Formula  Case  Method  Remark  Result
the reaction Al(CH2CHCH2)Cl2* → AlCl2* + CH2CHCH2* on Al/Rh-terminated RhAl(110)  -  RPBE//rev-vdW-DF2  -  forward activation barrier from the adsorbed reactant 0.36 eV; apparent activation barrier, referenced to the gas-phase reactant -0.73 eV
formation of Rh(SiH2Cl)(PF3)2 from RhCl(PF3)2 and SiH2 via gas-phase insertion  -  PBE0-D3(BJ)//ωB97X-D3(BJ)  the same calculation in ωB97M-V missed its lab check on activation energies  ΔH‡ (298 K, singlet path, vs. separated reactants) -212.2 kJ mol⁻¹
HF-treated amorphous InGaZnO$_{4}$ (bare before treatment, 6.0 HF/nm² adsorbed)  reaction HF(g) → HF(surface, split or whole), in-plane supercell area: 1.16 nm2  HSE06//r2SCAN+rVV10  not checked against measurements; a rebuilt layer, which a real surface needn't reach; one patch of a glass that a learned potential made  ΔE$_{r}$ averaged over coverage from 0 to this value -1.47 eV; mean energy change of the reaction on going from 3.4 nm⁻² to this coverage -1.23 eV
InGaZnO$_{4}$ (space group R3m) doped with 3.1×10²¹ cm⁻³ Si on 25% of the In sites  non-SOC calculation, crystal with distinct Ga and Zn layers, ordered array of charge-neutral dopants, undoped lattice constants from r2SCAN  TASK on r2SCAN geometries  not checked against measurements  free-electron count per dopant 1